An H on metal at an O vacancy holding two H (charge +2) in amorphous In-Ga oxide (In:Ga = 1:1) was studied in r2SCAN (remark: such values missed their lab check, which had only other elements; a learned potential made the glass; some sites aren't minima in HSE06), where its size of the quadrupole coupling C_Q of ²H (mean over 8 sites) equals 0.072 MHz, its size of the quadrupole coupling C_Q of ²H (lowest of 8 sites) equals 0.060 MHz, its size of the quadrupole coupling C_Q of ²H (highest of 8 sites) equals 0.082 MHz and its scatter (1σ) of the size of the quadrupole coupling C_Q of ²H (over 8 sites) equals 0.009 MHz.
A hydroxyl's H at interstitial H (charge -1; with two electrons trapped on metals) in amorphous In-Zn oxide (In:Zn = 1:1) was studied in r2SCAN (remark: such values missed their lab check, which had only other elements; a learned potential made the glass; most sites may ionize in a larger cell; some sites aren't minima in HSE06; most sites include a lasting rearrangement of the glass; most sites are probably less stable than at charge +1), where its size of the quadrupole coupling C_Q of ²H (mean over 30 sites) equals 0.232 MHz, its size of the quadrupole coupling C_Q of ²H (lowest of 30 sites) equals 0.132 MHz, its size of the quadrupole coupling C_Q of ²H (highest of 30 sites) equals 0.292 MHz, its scatter (1σ) of the size of the quadrupole coupling C_Q of ²H (over 30 sites) equals 0.050 MHz, its size of the quadrupole coupling C_Q of ²H (mean over the 4 sites where its O is bonded to 2 In) equals 0.234 MHz and its size of the quadrupole coupling C_Q of ²H (mean over the 8 sites where its O is bonded to 2 In and 1 Zn) equals 0.218 MHz.
A hydroxyl's H at interstitial H (charge +1) in amorphous In2O3 was studied in LAK on r2SCAN geometries (remark: such values missed their lab check, which had only other elements; a learned potential made the glass; some sites aren't minima in HSE06; some sites include a lasting rearrangement of the glass), where its size of the quadrupole coupling C_Q of ²H (mean over 29 sites) equals 0.236 MHz, its size of the quadrupole coupling C_Q of ²H (lowest of 29 sites) equals 0.101 MHz, its size of the quadrupole coupling C_Q of ²H (highest of 29 sites) equals 0.299 MHz, its scatter (1σ) of the size of the quadrupole coupling C_Q of ²H (over 29 sites) equals 0.048 MHz, its size of the quadrupole coupling C_Q of ²H (mean over the 6 sites where its O is bonded to 2 In) equals 0.231 MHz and its size of the quadrupole coupling C_Q of ²H (mean over the 22 sites where its O is bonded to 3 In) equals 0.236 MHz.
An H on metal at an O vacancy holding two H (charge +2) in amorphous mixed oxide of indium, gallium and zinc in the atomic proportions 1:3:2 was studied in LAK on r2SCAN geometries (remark: such values missed their lab check, which had only other elements; a learned potential made the glass; some sites include a lasting rearrangement of the glass), where its size of the quadrupole coupling C_Q of ²H (mean over 8 sites) equals 0.068 MHz, its size of the quadrupole coupling C_Q of ²H (lowest of 8 sites) equals 0.032 MHz, its size of the quadrupole coupling C_Q of ²H (highest of 8 sites) equals 0.108 MHz and its scatter (1σ) of the size of the quadrupole coupling C_Q of ²H (over 8 sites) equals 0.025 MHz.